Calculated properties

| compound | symmetry | case | functional | remark | dissociative chemisorption energy of H2O with fragments on neighbouring sites at the r²SCAN level [eV] |
|---|---|---|---|---|---|
| (001) TcCu48Ge7 surface | No. 25 | - | r²SCAN | on the TcCu4Ge2 side of (001), O next to Tc, H to Cu and Tc | -0.36 |
| (112) ScCoPt5Sn surface | No. 123 | - | r²SCAN | on (112), O next to Sc, H to Pt | -1.28 |
| (01-11) A-type lanthana surface | - | - | r²SCAN | on (01−11), O next to La, H to O | -1.43 |
| (0001) Zr8N9 surface | No. 164 | - | r²SCAN | on (0001), O next to Zr, H to N | -1.22 |
| (112) LaNiGa3 surface | No. 107 | - | r²SCAN | on the Ni side of (112), next to La and Ni | -1.56 |
| (001) CaCoPt4AuSn surface | No. 59 | - | r²SCAN | on (001), O next to Ca, H to Pt | -0.97 |
| (100) NbO-type tungsten mononitride surface | - | - | r²SCAN | on the WN2 side of (100), O next to W, H to N | -0.91 |
| Hf11Au6N6 | Cmcm | (010) surface | r²SCAN | on the Hf side of (010), next to Hf | -3.57 |
| (010) Nb4W2AgBi surface | No. 63 | - | r²SCAN | on (010), O next to Ag and Bi, H to Ag and Nb | 1.20 |
| (001) Hf7Au6Al2N5 surface | No. 8 | - | r²SCAN | on the second side of (001), O next to Au, H to Au and Hf | 0.93 |
| Zr9N10 | R-3m | (0001) surface | r²SCAN | on the second side of (0001), O next to Zr, H to N | -3.65 |
| (112) LiPt4CuZnAl surface | No. 123 | - | r²SCAN | on (112), O next to Al and Cu, H to Cu and Pt | -0.62 |
| (001) Ta5Nb4Mo3B4C8 surface | No. 38 | - | r²SCAN | on the first side of (001), O next to Nb, H to C | -0.35 |